Calculated properties

Calculations on LuY2LaO6 [P3m1, No. 156] (-1% biaxial strain in the (0001) plane) with vdW-DF2 (remark: doubtful: the cell isn't fully relaxed) yield a volume of 14.9 Å³/atom.